Calculated properties

With DFT (LDA), we obtain for a neutral Mg vacancy (site 1 of 2) in Mg2Cd4SeTe5 (space group Pmm2) (24-atom cell, from the pure elements) (remark: doubtful: it includes the strain energy of another functional's geometry) an energy of formation of 4.2 eV.